AgGaSeS in Cc
functional: AMSET without the carriers' screening of phonons (r2SCAN's bands fitted to HSE06's, with spin-orbit coupling)
mobility of holes at 600 K by AMSET: 11 cm²/(V s)
peak power factor with holes at 600 K by AMSET: 6.9 μW/(cm K²)
Seebeck coefficient with 10¹⁹ holes per cm³ at 600 K by AMSET: 399 μV/K
peak figure of merit with holes at 600 K for an assumed lattice: 0.30
mobility of holes at 600 K by AMSET along the second-best axis: 8 cm²/(V s)
rate at which polar phonons scatter holes in the pure crystal at 600 K: 168.6 per ps

orthorhombic lanthanum scandium oxide in Pnma
functional: DFT-r2SCAN
bulk modulus: 167 GPa

InSbSe3 in Pnma
functional: HSE06+D3
volume: 25.5 Å³/atom

palladium triphosphide in Im-3
functional: DFT-r2SCAN
bulk modulus: 115 GPa

molybdenum borosilicide (T2), (211)-oriented surface
functional: DFT-r2SCAN
surface energy: 2.96 J/m2

Co3Ir5 in C2/c
functional: DFT-r2SCAN
bulk modulus: 295 GPa

Hf2NbIn in P4/mmm
functional: r2SCAN+rVV10
formation energy: -0.19 eV/atom

orthorhombic ErVO3
functional: r2SCAN+U
density: 8.05 g/cm³
energy above competing phases: -36 meV/atom

defect chalcopyrite cadmium indium selenide in I-4
functional: r2SCAN+rVV10
remark: without LO-TO splitting
highest zone-center phonon: 220 cm-1

ZnTiNb2O8 in P2, (11-1)-oriented surface
functional: DFT-r2SCAN
surface energy: 0.97 J/m2

Pr3Hg8 in R-3m
functional: DFT-r2SCAN
remark: 4f moments left out
magnetic moment: 0.00 μB/atom

Ba5Ga6O14 in Cmc21
functional: Boltzmann equation in r2SCAN
share of the lattice thermal conductivity that is tunnelling between modes at 300 K by the Boltzmann equation in r2SCAN: 23.38 %
mean width of the phonons, as a share of their frequency, in r2SCAN at 300 K: 2.5 %

CuGeAsS in R3m
functional: DFT-HSE06
volume: 20.3 Å³/atom

HgSbP in R3m
functional: rev-vdW-DF2
volume: 28.0 Å³/atom

Y4Ga2O in I4/mmm
functional: DFT-r2SCAN
bulk modulus: 78 GPa

Pt2Sc2O7 in Fd-3m
functional: DFT-r2SCAN
formation energy: -2.16 eV/atom

BaSm2O4 in Pnma
functional: Boltzmann equation in r2SCAN
share of the lattice thermal conductivity that is tunnelling between modes at 300 K by the Boltzmann equation in r2SCAN: 10.82 %
ratio of the best direction's lattice thermal conductivity to the worst's at 300 K by the Boltzmann equation in r2SCAN: 2.39
lattice thermal conductivity in r2SCAN at 300 K in the worst direction: 2.61 W/(m K)
mean width of the phonons, as a share of their frequency, at 300 K by the Boltzmann equation in r2SCAN: 2.89 %
mean lattice thermal conductivity at 300 K by the Boltzmann equation in r2SCAN: 3.92 W/(m K)

VSiO3 in C2/c
functional: r2SCAN+U
free path beyond which half of the heat is carried at 300 K by the Boltzmann equation in r2SCAN+U: 85.1 nm
share of the heat-carrying phonons' scattering that is by four-phonon collisions at 300 K by the Boltzmann equation in r2SCAN+U: 2.9 %

ordered MgSn0.5Si0.5P2 in I-4, (102)-oriented surface
functional: DFT-r2SCAN
surface energy: 0.87 J/m2

Ba3Ru2O9 in R-3m, wavelength: 633, thickness: 10
functional: DFT-r2SCAN
mean ε2 of the transitions between bands from 800 to 2500 nm: 5.0

Li3Mn2Cl8 in P2/c
functional: r2SCAN+U+rVV10
density: 2.61 g/cm³
energy above competing phases: 21 meV/atom

La10Sn4O3 in I4/mmm
functional: r2SCAN+rVV10
bulk modulus: 71 GPa

YSc3O6 in Ia-3
functional: r2SCAN+rVV10
density: 4.24 g/cm³
energy above competing phases: 32 meV/atom
cohesive energy: 7.29 eV/atom

CrTiVTe4 in Cm, wavelength: 633, thickness: 10
functional: DFT-r2SCAN
least plasma energy over polarisations: 0.86 eV
ratio of the second-greatest to the greatest of the three principal plasma energies: 0.77
reflectance at 633 nm: 36 %
plasmonic quality −ε1/ε2 at 633 nm: 0.00
lightness L*: 67
redness a*: -1